First-principles data

melt-quenched amorphous Ge30Sb21Se26S23; DFT (r2SCAN) (remark: a learned potential made the glass); static dielectric constant: 18.5
melt-quenched amorphous 65SnO2·18ZnO·17HfO2; r²SCAN with HSE06's shift (remark: a learned potential made the glass); calculated optical band gap E_g from the Tauc plot: 2.72 eV; RI at 633 nm: 2.047
melt-quenched amorphous 64SnO2·21SiO2·15ZnO; DFT (r2SCAN) (remark: a learned potential made the glass); static dielectric constant: 12.3
amorphous Al58Mg21Ti21 oxide; DFT (r2SCAN) (remark: a learned potential made the glass); static dielectric constant: 12.4
melt-quenched amorphous 65.3ZrO2·31.1HfO2·3.6Al2O3; DFT (r2SCAN) (remark: a learned potential made the glass); static dielectric constant: 20.7
melt-quenched amorphous 52.9HfO2·23.5Al2O3·23.5La2O3; DFT (r2SCAN) (remark: a learned potential made the glass); static dielectric constant: 17.7
amorphous Si89B6Al5 oxynitride with 45% N; DFT (r2SCAN) (remark: a learned potential made the glass); static dielectric constant: 5.78
melt-quenched amorphous Ge20Si49Te31; r²SCAN with HSE06's shift (remark: a learned potential made the glass; this method failed a lab check: Tauc gap, between like materials); calculated optical band gap E_g from the Tauc plot: 0.743 eV
melt-quenched amorphous Ge32Si10Te58; DFT (r2SCAN) (remark: a learned potential made the glass); static dielectric constant: 21.3
melt-quenched amorphous 64.9SnO2·20.3In2O3·14.9Ga2O3; r²SCAN+rVV10 (remark: a learned potential made the glass); mass density (ρ): 6.385 g cm⁻³; Young modulus: 112 GPa; average coordination number of the cations: 5.52; bond length (mean): 2.062 Å; formation energy per atom: -1.80 eV per atom
melt-quenched amorphous AlO0.659N0.561; DFT (r2SCAN) (remark: a learned potential made the glass); static dielectric constant: 9.50
melt-quenched amorphous 32.3In2O3·25.2Ga2O3·42.5ZnO; DFT (r2SCAN) (remark: a learned potential made the glass); static dielectric constant: 13.3